DFT results

SiClN(C(CH₃)(NCH(CH₃)₂))(CH(CH₃)₂)* → SiN(C(CH₃)(NCH(CH₃)₂))(CH(CH₃)₂)* + Cl* on the Co/Si-terminated CoSi₂(110) surface; rev-vdW-DF2 (remark: this method missed its lab check; an earlier saddle may be higher; no saddle was found on the path); forward barrier on the proposed reaction coordinate, measured from the adsorbed reactant 0.45 eV
CH₃C(CH₂)(CH₃)N(ads) → CH₃C(CH₂)CH₃(ads) + N(ads) on Si-terminated Mo₃Si(110) at an N precoverage of 14.8 nm⁻², simulation cell of 1.35 nm² in the surface plane; rev-vdW-DF2 (remark: this method missed its lab check on clean surfaces' barriers; the surface itself rearranges; the layer rearranges into a lower form than its reference; the layer has a lower arrangement that the search missed; counts from the reactant's rearranged layer; the top may be too high, as its layer is in a higher form than the reactant's; may include a further rebuilding of the surface; no saddle, and the path may rise further); forward barrier on the proposed reaction coordinate, measured from the adsorbed reactant 1.77 eV; ΔE from the separately adsorbed products to the top of the proposed path 0.16 eV
the reaction SiH3CH3* → SiH2CH3* + H* on Si-terminated tetragonal MoSi2(112) precovered with 6.5 CH3 per nm², 1.24 nm² cell; RPBE//rev-vdW-DF2 (remark: the surface itself rearranges; the layer rearranges into a lower form than its reference; the layer has a lower arrangement that the search missed; the barrier may be far too high, as the path may not begin at the reactant's lowest pose; counts from the reactant's rearranged layer; the top may be too high, as its layer is in a higher form than the reactant's; may include a further rebuilding of the surface; the barrier may be far too high, as the top wasn't joined to the reactant; no saddle, as the path falls straight to the products; the reactant is unbound in this method, so this means little); forward barrier on the proposed reaction coordinate, measured from the adsorbed reactant 1.57 eV
reaction HfCp(NH)Cl* → Hf(HCl)CpN* on Hf/N-terminated HfN(100); rev-vdW-DF2 (remark: this method missed its lab check; probably too high; no saddle, and the path may rise further; a reactant or product has no intact minimum); forward barrier on the proposed reaction coordinate, measured from the adsorbed reactant 3.66 eV
reaction AlH2(Me-amd)* → AlH(Me-amd)* + H* on Al/Cu-terminated θ-CuAl2(101), Me-amd: N,N'-dimethylacetamidinate; rev-vdW-DF2 (remark: this method missed its lab check; no saddle, as the path falls straight to the products); forward barrier on the proposed reaction coordinate, measured from the adsorbed reactant 0.24 eV; E_max(proposed path) − E(gas-phase reactant) -1.36 eV
the reaction Ru(dmbd)(CO)3* → Ru(dmbd)(CO)2* + CO* on Ru(10-15) precovered with 5.9 CO per nm², 1.69 nm² cell, dmbd: 2,3-dimethylbutadiene; RPBE//rev-vdW-DF2 (remark: no saddle, and the path may rise further); forward barrier on the proposed reaction coordinate, measured from the adsorbed reactant 0.16 eV
reaction Al(CH3CH(CH2)CH3)2(Me-amd)* → Al(CH3CH(CH2)CH3)2* + Me-amd* on Al/Cu-terminated η2-CuAl(001) (axes b < c < a), Me-amd: N,N'-dimethylacetamidinate; RPBE//rev-vdW-DF2 (remark: no saddle, as the path falls straight to the products; the reactant is unbound in this method, so this means little; the top lies below the separated reactants or products); forward barrier on the proposed reaction coordinate, measured from the adsorbed reactant -0.10 eV
Si₃H₈* → SiH₃SiH₂SiH₂* + H* step on Co/Si-terminated CoSi(100) carrying 1.3 preadsorbed N,N'-diisopropylacetamidinate (iPr-amd) ligands per nm², 1.56 nm² cell, iPr-amd: N,N'-diisopropylacetamidinate; RPBE//rev-vdW-DF2 (remark: an adsorbate has partly split; an adsorbed state may be short-lived; it may split as it lands; no saddle, as the path falls straight to the products); forward barrier on the proposed reaction coordinate, measured from the adsorbed reactant 0.19 eV
dissociation of adsorbed H₂ into 2 adsorbed H on Rh(111) precovered with 2.5 MeCp per nm², simulation cell of 1.57 nm² in the surface plane; r2SCAN+rVV10//rev-vdW-DF2 (remark: the same calculation in rev-vdW-DF2 missed its lab check on clean surfaces' barriers; an adsorbed state may be short-lived; only a state on top of the layer, and a chemisorbed one may have been missed; it may split as it lands; no saddle, as the path falls straight to the products; the slab's lower magnetic state isn't used; the top lies below the separated reactants or products); forward barrier on the proposed reaction coordinate, measured from the adsorbed reactant -0.16 eV
the reaction Al(N(CH3)2)2(CH3)* → Al(N(CH3)2)2* + CH3* on Al-terminated D023-ZrAl3(110); RPBE//rev-vdW-DF2 (remark: no saddle was found on the path); forward barrier on the proposed reaction coordinate, measured from the adsorbed reactant 0.43 eV; E_max(proposed path) − E(gas-phase reactant) -0.88 eV
cyclo[CH(O)CH₂CH₂CHCHCH₂CH₂CH]* → cyclo[CCH(O)CH₂CH₂CHCHCH₂CH₂]* + H* on Ir(100); rev-vdW-DF2 (remark: this method missed its lab check; no saddle was found on the path); forward barrier on the proposed reaction coordinate, measured from the adsorbed reactant 0.02 eV
I-loss step SiBrI* → SiBr* + I* on the ScSi(010) slab (Sc/Si-terminated, bulk cell edges c < a < b); rev-vdW-DF2 (remark: this method missed its lab check; no saddle was found on the path; further bonds break past the saddle); forward barrier on the proposed reaction coordinate, measured from the adsorbed reactant 0.17 eV